r2SCAN+rVV10 predicts that WC(11-20) on an AgGaTe2(101) substrate has a shortest interatomic distance across the interface of 2.02 angstrom and an interface dipole potential of -0.0648 eV.

r2SCAN+rVV10 gives LaZn(110) on a La2Hf2O7(110) substrate a shortest interatomic distance across the interface of 2.32 angstrom and an interface dipole potential of 1.12 eV.

r2SCAN+rVV10 gives Ti(0001) on a Sb2S3(101) substrate a shortest interatomic distance across the interface of 2.33 angstrom and an interface dipole potential of -0.553 eV.

r2SCAN+rVV10 predicts that WSi2(101) on a La2O2Te(101) substrate has a shortest interatomic distance across the interface of 3.06 angstrom and an interface dipole potential of 2.11 eV.